Computed values

| Compound | Space group | Case | Method | Remark | Lowest zone-center optical phonon frequency (negative if imaginary) [cm-1] |
|---|---|---|---|---|---|
| ordered W0.5Mo0.5SSe | No. 156 | +3% equibiaxial strain in (0001) | PBE+D3(BJ) | - | 27.86 |
| Ag3CuIn8 | No. 21 | - | PET-OMat-S (machine-learned potential) | doubtful: it relaxed to a cell whose proportions differ from the given one's by over 8% | 29.21 |